Calculated properties

Sr3LaNb3O12 (R3) | r²SCAN shifted to the HSE06 gap | onset of direct absorption at 1 per μm 4.94 eV | theoretical onset above band gap 0.21 eV | onset of direct absorption at 10 per μm 5.18 eV | direct absorption at 589 nm 0.00 per μm | efficiency of an ideal solar cell 0.5 μm thick by direct absorption 0.0 %